At the rev-vdW-DF2 level, the SiHCl3* → SiHCl2* + Cl* elementary reaction on Si-terminated Mo3Si ((110) facet) with an Cl precoverage of 8.9 per nm² (slab cell with a surface area of 1.35 nm²) (remark: the saddle has no imaginary mode on a rigid slab; the surface itself rearranges; the layer rearranges into a higher form than its reference, and a lower one may exist; DFT didn't follow the whole path; the saddle is mainly another motion than the bond's breaking) shows a transition-state Cl–Si bond length for the bond being broken of 3.21 Å, a total net Bader charge of the adsorbed species in the TS geometry of -0.76 e and a ZPE correction to the forward barrier of -0.04 eV.